Compound & Space group & Case & lab value & Functional & Remark & Result \\
\hline
Mg$_2$MoN$_2$I & P-6m2 & - & - & PET-MAD-S 1.6 (machine-learned potential) & doubtful: it relaxed to a cell whose proportions differ from the given one's by over 8%; without LO-TO splitting & top zone-centre optical mode 535 cm-1 \\
Ga$_2$AlB$_3$N$_6$ & P-6 & - & - & PET-OMAD-S+D3(BJ) (machine-learned potential) & - & formation energy -0.7 eV atom⁻¹ \\
TaRuIrCo & Pmmm & - & - & WC & - & density of states N(E) averaged over approximately E$_F$ ± 0.2 eV 0.900 states/eV per atom; ⟨v$_F$⟩ 3.781 10⁵ m/s \\
ZnTe & - & +2% isotropic strain within the (001) plane & unstrained ZnTe (cubic, F-43m): band gap 2.26 eV (300 K) & HSE06@PBE & - & computed E$_g$ 1.7 eV \\
WS$_3$ & P-42$_1$m & - & - & PBE+D3(BJ) & - & total energy with respect to the P4/nmm structure -111.0 meV atom⁻¹ \\
fluorite-type PtGa2 & Fm-3m & - & - & PBEsol & - & elastic stiffness c44 38.01 GPa; Hill-averaged Poisson ratio 0.404; polycrystalline longitudinal elastic wave velocity v$_l$ 3.943 km/s; aggregate shear-wave velocity V$_S$ 1.581 km/s; Debye characteristic temperature from elastic data 205.7 K \\
TiN & - & -0.75% [111] uniaxial strain & - & PET-MAD-S 1.6 (machine-learned potential) & - & E$_{strain}$ 0.542 meV atom⁻¹; uniaxial stress (tension positive) -2.357 GPa \\
Cr6GaAl & Pm-3 & - & - & MACE-MPA-0 (machine-learned potential) & - & cell volume per atom 12 Å³/atom \\